A (110) slab of tetragonal ordered Hf0.5Zr0.5O2 in I41/a (film 5.4 angstroms in thickness) was studied in TPSS, where its electron affinity equals 2.2 eV.
Substitutional chlorine on the sulfur site (site 3 of 4) in trigonal HfSnS4 in P3m1 (on 1 of 16 sublattice sites) was studied in rev-vdW-DF2, where its substitution energy equals -0.1 eV.
Within PBE, trigonal Au3Mg2 in P-3m1 is found to have a density of states within about 0.4 eV of the Fermi level of 0.339 states/eV per atom.
Within r²SCAN, substitutional tellurium on the antimony site (site 1 of 2) in monoclinic In3As2Sb in Pm (on 1 of 4 sublattice sites) (remark: doubtful) is found to have a substitution energy of 0.0 eV.
Within HSE06+D3(BJ), substitutional boron on the silicon site in monoclinic ZnSnSi2O7 in C2 (on 1 of 6 sublattice sites) is found to have a calculated widest gap near the Fermi level of 2.778 eV, a calculated gap between filled and empty levels of 1.878 eV, a net spin moment of the cell of 1 μB and a largest spin moment on one atom of 0.363 μB.
Within PBEsol, a neutral vacant cobalt site in tetragonal Fe6CoPt in P4/mmm (32 atoms per supercell) is found to have a mean outward shift of the defect site's first shell of neighbours of -0.065 Å and a largest shift of a host atom of 0.065 Å.
Within r²SCAN, cubic CuIn5Se8 in F-43m is found to have a lattice constant a of 11.27 Å.
A (11-20) slab of trigonal InBPAs in P3m1 (film 3.7 angstroms in thickness) was studied in PBEsol, where its surface energy equals 0.3 J/m2.